First-principles data

TiSc2Rb2S6 (space group C2/m, #12) | r2SCAN+rVV10 shifted to the HSE06 gap | RI (λ = 589 nm, ⊥ ab plane): 2.41 | na(589 nm): 2.95 | index of refraction along b at a wavelength of 589 nm: 2.97
Bi3TlO4I2 (space group Amm2, #38) | r2SCAN shifted to the HSE06 gap + spin-orbit coupling | na(589 nm): 3.10 | index of refraction along b at a wavelength of 589 nm: 3.07 | refractive index nc at 589 nm: 2.68
FeGeOSe (space group Pca21, #29) | r2SCAN+rVV10 shifted to the HSE06 gap | na(589 nm): 4.03 | index of refraction along b at a wavelength of 589 nm: 3.01 | refractive index nc at 589 nm: 3.65
OsSr3N3 (space group P63/m, #176) | r2SCAN shifted to the HSE06 gap | refractive index at 589 nm (E ⊥ c): 2.19 | refractive index nc at 589 nm: 1.65
InMnF3 (space group Ama2, #40) | r2SCAN+U shifted to the HSE06 gap | na(589 nm): 1.98 | index of refraction along b at a wavelength of 589 nm: 1.95 | refractive index nc at 589 nm: 1.82
Cu3B6O12·H2O (space group Fdd2) | r2SCAN shifted to the HSE06 gap | na(589 nm): 1.82 | index of refraction along b at a wavelength of 589 nm: 1.84 | refractive index nc at 589 nm: 1.79
Ga3KRb2F12 (space group R-3m, #166) | r2SCAN shifted to the HSE06 gap | refractive index at 589 nm (E ⊥ c): 1.42 | refractive index nc at 589 nm: 1.43
TiTlRb2I6 (space group P-1, #2) | r2SCAN+U+rVV10 shifted to the HSE06 gap | principal refractive index at 589 nm (33° from b): 2.21 | n(589 nm) at 50° from c: 2.26 | index of refraction at 589 nm along a principal axis tilted 4° from a: 2.34
Pu3Cs4Si4O17 (space group C2/m, #12) | r2SCAN shifted to the HSE06 gap | n(589 nm) at 4° from c: 1.17 | principal refractive index at 589 nm (8° from b): 1.80 | refractive index at 589 nm nearly parallel to a*: 1.87
FeSbO4 (space group Cmmm, #65) | r2SCAN+U shifted to the HSE06 gap | na(589 nm): 2.18 | index of refraction along b at a wavelength of 589 nm: 2.11 | refractive index nc at 589 nm: 2.25
Zn2BiNaF8 (space group Cmmm, #65) | r2SCAN shifted to the HSE06 gap + spin-orbit coupling | na(589 nm): 1.62 | index of refraction along b at a wavelength of 589 nm: 1.61 | refractive index nc at 589 nm: 1.64
GeSb2Te4 (space group R3m, #160) | r2SCAN+rVV10 shifted to the HSE06 gap | refractive index at 589 nm (E ⊥ c): 4.37 | refractive index nc at 589 nm: 6.26 [experiment: GeSb2Te4 (amorphous): refractive index = 4.1 (film, at 650 nm); GeSb2Te4 (rock salt, Fm-3m): refractive index = 3.6 (film, at 650 nm)]
CsCaVS4 (space group P21/m) | r2SCAN+rVV10 shifted to the HSE06 gap | refractive index at 589 nm nearly normal to the ab plane: 2.46 | index of refraction at 589 nm along a principal axis tilted 7° from a: 2.58 | index of refraction along b at a wavelength of 589 nm: 2.58
LaKGeS4 (space group P21, #4) | r2SCAN+rVV10 shifted to the HSE06 gap | refractive index at 589 nm nearly normal to the ab plane: 2.24 | index of refraction along b at a wavelength of 589 nm: 2.30 | index of refraction at 589 nm along a principal axis tilted 6° from a: 2.34
ordered CdTe0.5Se0.5 (space group P3m1, #156) | r2SCAN+rVV10 shifted to the HSE06 gap | refractive index at 589 nm (E ⊥ c): 2.73 | refractive index nc at 589 nm: 2.79
In2CaSe4 (space group Cccm, #66) | r2SCAN+rVV10 shifted to the HSE06 gap | na(589 nm): 3.07 | index of refraction along b at a wavelength of 589 nm: 2.76 | refractive index nc at 589 nm: 2.73
YPb2LiSe4 (space group P2/m, #10) | r2SCAN shifted to the HSE06 gap + spin-orbit coupling | index of refraction at 589 nm along a principal axis tilted 30° from a: 3.63 | index of refraction along b at a wavelength of 589 nm: 3.65 | n(589 nm) at 11° from c: 3.92
HfBa4As4 (space group P42/nmc, #137) | r2SCAN+rVV10 shifted to the HSE06 gap | refractive index at 589 nm (E ⊥ c): 3.47 | refractive index nc at 589 nm: 3.58
Mo2O2(PO4)(P2O7) (space group P-1) | r2SCAN+U shifted to the HSE06 gap | principal refractive index at 589 nm (57° from b): 1.81 | principal refractive index at 589 nm (33° from b): 1.83 | index of refraction at 589 nm along a principal axis tilted 18° from a: 1.99
CdPbGe2Cl8 (space group P-1, #2) | r2SCAN+rVV10 shifted to the HSE06 gap | index of refraction at 589 nm along a principal axis tilted 33° from a: 2.05 | n(589 nm) at 36° from c: 2.11 | principal refractive index at 589 nm (46° from b): 2.13
LiMgInF6 (space group P42nm) | r2SCAN shifted to the HSE06 gap | refractive index at 589 nm (E ⊥ c): 1.43 | refractive index nc at 589 nm: 1.45
PbRb4O3 (space group Pbca, #61) | r2SCAN shifted to the HSE06 gap | na(589 nm): 2.00 | index of refraction along b at a wavelength of 589 nm: 2.00 | refractive index nc at 589 nm: 1.97
CdCu2GeTe2S2 (space group Fmm2, #42) | r2SCAN shifted to the HSE06 gap | na(589 nm): 3.16 | index of refraction along b at a wavelength of 589 nm: 3.67 | refractive index nc at 589 nm: 3.91
Co2NpBr8 (space group C2/m) | r2SCAN+U+rVV10 shifted to the HSE06 gap | index of refraction along b at a wavelength of 589 nm: 2.14 | index of refraction at 589 nm along a principal axis tilted 45° from a: 2.32 | n(589 nm) at 42° from c: 2.45
RbLiSiAs2 (space group C2/m) | r2SCAN+rVV10 shifted to the HSE06 gap | n(589 nm) for E ⊥ bc: 2.79 | index of refraction along b at a wavelength of 589 nm: 2.92 | refractive index nc at 589 nm: 3.17
ErTbNCl3 (space group C2/m, #12) | r2SCAN+rVV10 shifted to the HSE06 gap | index of refraction at 589 nm along a principal axis tilted 24° from a: 2.00 | index of refraction along b at a wavelength of 589 nm: 2.06 | n(589 nm) at 53° from c: 2.07
C23H32N4 (space group P1, #1) | r2SCAN+rVV10 shifted to the HSE06 gap | index of refraction at 589 nm along a principal axis tilted 26° from a: 1.75 | principal refractive index at 589 nm (30° from b): 1.78 | n(589 nm) at 41° from c: 1.93
HgFr4Sb2 (space group R-3m, #166) | r2SCAN+rVV10 shifted to the HSE06 gap | refractive index at 589 nm (E ⊥ c): 2.82 | refractive index nc at 589 nm: 4.20
V4O3F9 (space group P1, #1) | r2SCAN+U shifted to the HSE06 gap | n(589 nm) at 30° from c: 1.73 | index of refraction at 589 nm along a principal axis tilted 39° from a: 2.03 | principal refractive index at 589 nm (42° from b): 2.51
TiBaSi2O7 (space group C2, #5) | r2SCAN shifted to the HSE06 gap | index of refraction along b at a wavelength of 589 nm: 1.91 | n(589 nm) at 25° from c: 1.92 | index of refraction at 589 nm along a principal axis tilted 17° from a: 1.96
Ca3USc2As6 (space group C2/m) | r2SCAN shifted to the HSE06 gap + spin-orbit coupling | RI (λ = 589 nm, ⊥ ab plane): 3.98 | index of refraction along b at a wavelength of 589 nm: 4.32 | na(589 nm): 4.40
Ca5BC4Cl3 (space group Cmcm, #63) | r2SCAN shifted to the HSE06 gap | na(589 nm): 2.09 | index of refraction along b at a wavelength of 589 nm: 2.12 | refractive index nc at 589 nm: 2.71